With PET-OMat-S+D3(BJ) (machine-learned potential), we obtain for triclinic MgBiSbF12 [P1, #1] (+3% biaxial (001) strain at constant perpendicular cell length) an energy relative to the unstrained cell of 4.323 meV/atom and a mean in-plane stress, positive in tension of 1.509 GPa.

Calculations on rhombohedral SrMgSe2 [R-3m, #166] ((0001) in-plane biaxial strain of +0.5%) with PBEsol on HSE06 bands + SOC yield an electron mobility at 300 K (mean over directions) of 153.2 cm²/(V s), an electron mobility at 300 K (in the strained plane, on average) of 152.9 cm²/(V s), an electron mobility at 300 K (normal to the strained plane) of 153.8 cm²/(V s), a hole mobility at 300 K (mean over directions) of 41.73 cm²/(V s), a hole mobility at 300 K (in the strained plane, on average) of 28.37 cm²/(V s) and a hole mobility at 300 K (normal to the strained plane) of 68.46 cm²/(V s).

With DFT-PBEsol, we obtain for SrYAu2Cu2 [P-3m1] a volume of 21.3 Å³ per atom.

Calculations on trigonal Sn3HgPb2S6 [P-31m, #162] with DFT-HSE06 yield a volume of 24.9 Å³ per atom.

Calculations on monoclinic K2HOCl [P21/m, #11] (ε = +2% along [001], all other strain components zero) with DFT-r2SCAN yield a lowest optical phonon at the zone centre (negative if imaginary) of 56.63 cm⁻¹, a mean electronic relative permittivity of 2.260 and a long-wavelength refractive index (mean over directions) of 1.503.

Calculations on triclinic AuOCl [P-1, #2] with rVV10 yield an energy of formation of -0.16 eV per atom.

With DFT-PBEsol, we obtain for tetragonal Ti4Pt4In2BiSb [I-4, #82] (ε_[110] = +3%, uniaxial) (remark: without LO-TO splitting) a top optical phonon of 253 cm⁻¹.

Calculations on rhombohedral Sc2InGaN4 [R3m, #160] with DFT-PBEsol yield an energy of formation of -1.00 eV per atom.